HSE06 ΔSCF on r²SCAN+rVV10 geometries run on bare, unpassivated amorphous InGaZnO4, surface Zn atom (bonded to 3 O, and to Cl of the adsorbate; 1.5 Å below the adsorbate-free surface's top heavy atom; one of 2 alike) beside reacted SiMe3Cl (split into C3H9Si (on O) and Cl (on Zn)), coverage 0.86 × 10¹⁴ cm⁻² (remark: its lab check passed, but had no case like this; one small patch, and a learned potential made the glass; its calibration, in a metal, may not carry over; other products may be lower) finished: core-level Zn 2p3/2 binding energy (from the vacuum level of the adsorbate-free surface, calibrated to one measured line) = 1027.60 eV
RPBE ΔSCF on r²SCAN+rVV10 geometries run on Mo(110), with half a layer of O in threefold hollows (2×1), Zn atom (bonded to 2 C, and to 3 Mo of the surface) of intact adsorbed ZnEt2, coverage 0.89 per nm² (remark: its lab check passed, but had no case like this; its calibration, in a metal, may not carry over; at best metastable, as a reacted form is lower) finished: core-level Zn 2p3/2 binding energy (from the Fermi level, calibrated to one measured line) = 1021.23 eV
PBEsol ΔSCF on r²SCAN+rVV10 geometries run on hydroxylated wz-ZnO(0001) (5.6 μ-OH nm⁻²), surface Zn atom (bonded to 4 O; 1.3 Å below the adsorbate-free surface's top heavy atom; one of 2 alike) beside reacted EtOH (split into C2H5O (on Zn) and H (on O)), coverage 0.92 × 10¹⁴ cm⁻² (remark: the slab has an unscreened polarization field; the slab's own field lowers the top's lines by roughly 0.2 eV against the substrate's; its calibration, in a metal, may not carry over; other products may be lower) finished: core-level Zn 2p3/2 binding energy (from the vacuum level of the adsorbate-free surface, calibrated to one measured line) = 1024.64 eV
HSE06 ΔSCF on r²SCAN+rVV10 geometries run on gaseous bis(acetylacetonato)zinc (Zn(acac)2), Zn atom (bonded to 4 O), isolated gas-phase molecule (remark: its lab check passed, but lacked some of these elements; its calibration, in a metal, may not carry over) finished: core-level Zn 2p3/2 binding energy (from the vacuum level, calibrated to one measured line) = 1027.14 eV
PBEsol ΔSCF on r²SCAN+rVV10 geometries run on bare β-Si3N4(0001), Zn atom (in C2H5Zn; bonded to C, and to 3 N and Si of the surface) of reacted ZnEt2 (split into C2H5Zn (on N and Si) and C2H5 (on Si)), coverage 0.67 per nm² (remark: its lab check passed, but had no case like this; the surface is metastable, as it has a lower form; its calibration, in a metal, may not carry over; other products may be lower; less sure, as electrons probably drifted into a level that the hole pulls down) finished: core-level Zn 2p3/2 binding energy (from the vacuum level of the adsorbate-free surface, calibrated to one measured line) = 1028.36 eV
PBEsol ΔSCF on HSE06 geometries run on a-Al2O3/a-InGaZnO4 stack, mean line of the regular Zn atoms inside the amorphous InGaZnO4 in a stack (remark: one small model of the interface) finished: core-level Zn 2p3/2 binding energy (from the valence band maximum of amorphous InGaZnO4, calibrated to one measured line) = 1019.91 eV
PBEsol ΔSCF on r²SCAN+rVV10 geometries run on pristine MgO (100) facet, Zn atom (bonded to 2 C, and to O of the surface) of intact adsorbed ZnEt2, coverage 0.71 × 10¹⁴ cm⁻² (remark: its lab check passed, but had no case like this; its calibration, in a metal, may not carry over) finished: core-level Zn 2p3/2 binding energy (from the vacuum level of the adsorbate-free surface, calibrated to one measured line) = 1026.16 eV
HSE06 ΔSCF on r²SCAN+rVV10 geometries run on bare α-Al2O3(0001), Zn atom (bonded to 2 C, and to O and Al of the surface) of intact adsorbed ZnEt2, coverage 0.73 per nm² (remark: its lab check passed, but had no case like this; its calibration, in a metal, may not carry over; at best metastable, as a reacted form is lower) finished: core-level Zn 2p3/2 binding energy (from the vacuum level of the adsorbate-free surface, calibrated to one measured line) = 1027.79 eV
r²SCAN ΔSCF on r²SCAN+rVV10 geometries run on α-cristobalite SiO2(101) with 4.9 single silanols per nm², Zn atom (in C2H7HfO3Zn; bonded to 2 O and C) of the adsorbed product of the step Hf-O-H* + ZnEt2 → Hf-O-ZnEt* + C2H6 (earlier: HfCl4 binds at O-H and loses Cl as HCl, then H2O replaces the grafted group's Cl with OH, releasing HCl (three times)), coverage 0.61 per nm² (remark: its lab check passed, but had no case like this; its calibration, in a metal, may not carry over; the product may have lower forms) finished: core-level Zn 2p3/2 binding energy (from the vacuum level of the adsorbate-free surface, calibrated to one measured line) = 1028.13 eV
PBEsol ΔSCF on r²SCAN+rVV10 geometries run on zinc-blende ZnS(110), with one H2S for each top Zn, a third of them split into SH and H (remark: its lab check passed, but had no case like this; the surface is metastable, as it has a lower form; its calibration, in a metal, may not carry over) finished: core-level Zn 2p3/2 binding energy (interior line, about 6 Å deep, from the vacuum level, calibrated to one measured line) = 1026.46 eV
PBEsol ΔSCF on r²SCAN+rVV10 geometries run on pristine NiAl (110) facet, Zn atom (in CH3Zn; bonded to C, and to 2 Ni and Al of the surface) of reacted ZnMe2 (split into CH3Zn (on Al and Ni) and CH3 (on Al and Ni)), coverage 1.08 × 10¹⁴ cm⁻² (remark: its lab check passed, but had no case like this; its calibration, in a metal, may not carry over; other products may be lower) finished: core-level Zn 2p3/2 binding energy (from the Fermi level, calibrated to one measured line) = 1021.32 eV
r²SCAN ΔSCF on HSE06 geometries run on amorphous Al2O3 on ZnO(11-20), mean line of the regular Zn atoms inside the ZnO in a stack (remark: one small model of the interface) finished: core-level Zn 2p3/2 binding energy (from the valence band maximum of ZnO, calibrated to one measured line) = 1019.84 eV
RPBE ΔSCF on r²SCAN+rVV10 geometries run on Ir(111)-(2×2) with 0.25 ML of O in fcc sites, Zn atom (in CH3Zn; bonded to C, and to 3 Ir of the surface) of reacted ZnMe2 (split into CH3Zn (on Ir) and CH3 (on Ir)), coverage 0.98 × 10¹⁴ cm⁻² (remark: its lab check passed, but had no case like this; its calibration, in a metal, may not carry over; other products may be lower) finished: core-level Zn 2p3/2 binding energy (from the Fermi level, calibrated to one measured line) = 1020.94 eV
HSE06 ΔSCF on r²SCAN+rVV10 geometries run on OH-terminated m-HfO2(-111) (terminal OH: 2.3 nm⁻², bridging OH: 2.3 nm⁻²), Zn atom (in C2H5Zn; bonded to C, and to 2 O of the surface) of the adsorbed product of the step O-H* + ZnEt2 → O-ZnEt* + C2H6, coverage 0.76 × 10¹⁴ cm⁻² (remark: its lab check passed, but had no case like this; its calibration, in a metal, may not carry over; the product may have lower forms) finished: core-level Zn 2p3/2 binding energy (from the vacuum level of the adsorbate-free surface, calibrated to one measured line) = 1026.89 eV